formula & symmetry & system & method & remark & result \\
\hline
magnesium mercury selenide (MgHgSe$_{2}$) & I$\bar{4}$2d & (110) surface plane, 4.2 Å slab & DFT-r2SCAN & - & electron affinity (EA) 3.8 eV \\
cobalt aluminum silicide (Co$_{2}$AlSi$_{2}$) & C2/m & - & DFT-PBEsol & - & mean density of states in a window of roughly ±0.4 eV centred on E$_{F}$ 0.333 states/eV per atom \\
Cd2Ge2PBi2As & C2 & - & PET-OMat-S (machine-learned potential) & - & atomic volume 30 A^3/atom \\
Cd$_{2}$InSbO$_{6}$ & R3 & lithium on the cadmium site (3-fold site), on 1 of 6 sublattice sites & DFT-PBEsol & doubtful: the moment doesn't fit the electron count, so bands are partly filled on this k-mesh & calculated largest eigenvalue gap in the neighborhood of the Fermi level 0.953 eV; calculated electronic gap between occupied and empty levels 0.000 eV \\